DFT results

| Crystal | Space group | Case | Theory | Remark | Result |
|---|---|---|---|---|---|
| trigonal Mo3HfC2N2 | P-3m1 | - | optB88-vdW | doubtful: it includes the strain energy of another functional's geometry | E_form -0.47 eV/atom |
| orthorhombic ordered BeCd0.5Zn0.5Se2 | Amm2 | - | PBEsol | - | vt (polycrystal) 2.460 km s⁻¹; θD from the mean sound velocity 297.6 K |
| Ag2InGaO4 | R-3m | 1 + 1 superlattice | r2SCAN+D3(BJ) | - | E_form -1.30 eV/atom |
| tetragonal magnesium boronitride | P4/mmm | uniaxial [001] strain of -1% | r2SCAN | - | strain energy 0.969 meV per atom; uniaxial stress σ (positive in tension) -2.807 GPa |
| ZnCd2Al2Se6 | P1 | - | SevenNet-0 (machine-learned potential) | - | vt (polycrystal) 1.823 km s⁻¹; θD from the mean sound velocity 200.7 K |
| rhombohedral Al4Pt2Ru | R-3m | +2% [0001] uniaxial strain, lateral dimensions fixed | PET-OMAD-S (machine-learned potential) | without LO-TO splitting | highest optical phonon frequency at Γ 337 1/cm |
| SnZnS2 | R-3m | - | MACE-MPA-0 (machine-learned potential) | without LO-TO splitting | highest optical phonon frequency at Γ 242 1/cm |
| tetragonal Al4Pt2RhMo | P4mm | - | SOGGA11 | - | cell volume per atom 14.4 Å³/atom |
| rhombohedral TlGa5InSb7 | R3m | - | r2SCAN+SOC | - | cell volume per atom 30.9 Å³/atom |
| orthorhombic ordered SnS1.5Se0.5 | Imm2 | - | SCAN | - | calculated min. direct gap 1.006 eV |
| rhombohedral BeCd3Se4 | R3m | - | HSE12s | - | cell volume per atom 25.9 Å³/atom |
| TiPdS2 | R-3m | - | HSE06 | - | calculated energy gap 0.00 eV |
| orthorhombic Sn3Si2Ge | Imm2 | (001)-plane biaxial strain: -1% | PET-OMat-S+D3(BJ) (machine-learned potential) | - | cell volume per atom 27.2 Å³/atom |
| tetragonal Sn3NiCa | I4mm | - | HSE06 | - | lowest zone-center optical phonon frequency (negative if imaginary) 59.55 1/cm |
| tetragonal SnAg2MgSe4 | I-42m | (100)-plane biaxial strain: +1% | r2SCAN | - | lowest zone-center optical phonon frequency (negative if imaginary) 35.55 1/cm |
| hexagonal Zn3Rh2Ba | P6/mmm | - | LDA | doubtful: it includes the strain energy of another functional's geometry | E_form -0.31 eV/atom |